compound & space group & system & method & result \\
\hline
Zr$_3$Zn$_2$Sn & P4/mmm & - & PBEsol & density of states within about 0.4 eV of the Fermi level 0.764 states/eV per atom; highest zone-centre vibration of the computed cell 236.3 cm⁻¹ \\
TaPt$_4$ & I4/m & - & WC & density of states within about 0.4 eV of the Fermi level 0.990 states/eV per atom \\
Ti$_3$GaC & Pm$\bar{3}$m & - & LDA & density of states within about 0.4 eV of the Fermi level 0.627 states/eV per atom \\
Ca$_3$LaFe$_4$C$_4$ & I4mm & -1.5% (100) biaxial strain, out-of-plane dimension fixed & r2SCAN+SOC & density of states within about 0.4 eV of the Fermi level 0.734 states/eV per atom; energy relative to the unstrained cell 4.356 meV/atom; mean in-plane stress, positive in tension -2.889 GPa \\